trigonal Al6P3AsSb2 (P3m1) by PET-MAD-S 1.6 (machine-learned potential) => bulk modulus 66 GPa
trigonal Hf2C (P-3m1) by DFT-PBEsol => bulk modulus 142 GPa